Zn₃CoTaN₄ (space group Pm, no. 6); r2SCAN; formation enthalpy: -0.4 eV/atom